First-principles data

* Pb2SSe in P4/nmm, (100) surface, 6.4 Å film: DFT (PBEsol) specific surface energy 0.52 J/m²
* ordered Mg0.5Cd0.5SiAs2 in I-4: SevenNet-0 (machine-learned potential) v_t (polycrystal) 2.178 km s⁻¹, θ_D^el 250.8 K
* ordered CdSe0.25S0.75 in P-43m: SCAN average volume per atom 26.0 Å³/atom
* Sc2Te3 in R-3m, sheet, 3 layers: vdW-DF-cx ionization energy 5.18 eV
* ordered Sn0.2Ge0.4Si0.4 in Cm: DFT (PBE) calculated energy gap between occupied and unoccupied states 0.000 eV
* CsKH6SnO6 in R3: DFT-LDA (remark: doubtful: it includes the strain energy of another functional's geometry) formation energy -1.57 eV atom⁻¹
* ordered Ta0.5Nb0.5V2N3 in Amm2: r2SCAN meta-GGA formation energy -1.27 eV atom⁻¹
* θ-CuGa2, Pt-on-Cu substitution, 1 in 8: DFT (PBE) (remark: doubtful: it includes the strain energy of another functional's geometry) substitution energy -1.22 eV
* open-framework Si (Si24) in Cmcm, neutral Si vacancy (site 3 of 3), 60-atom cell: SCC-DFTB (tight binding) calculated energy gap between occupied and unoccupied states 0.449 eV
* Cd8Se3Te5 in Pm, In substituting for Cd (site 6 of 8), 6.25% In: HSE06 hybrid DFT calculated energy gap between occupied and unoccupied states 0.000 eV
* CNZr2 in R-3m, B-on-C substitution, 1 in 8: r2SCAN meta-GGA density of electronic states g(E) within roughly 0.4 eV on either side of the Fermi level 0.254 states/eV per atom
* ILaO in P4/nmm: DFT (PBEsol) lattice parameter a 4.112 Å, lattice parameter c 9.197 Å [experiment: a = 4.144, c = 9.126 Å (PbFCl type)]